Calculated properties

Crystal & Case & Functional & Remark & Initial-state shift in the 2p binding energy of one germanium atom caused by the defect centered 4.4 Å away [eV] \\
\hline
fully strained Si0.5Ge0.5 on Si(001) & Ge vacancy (charge -1; spin moment 1 μB; 7.8 Å into the Si0.5Ge0.5 from the interface; nearest its centre are Si at 1.9 Å, Si at 2.0 Å and Ge at 2.0 Å) in a stack & PBEsol on HSE06 geometries & atoms' shifts narrowly missed their lab check; one small model of the interface & -0.20 \\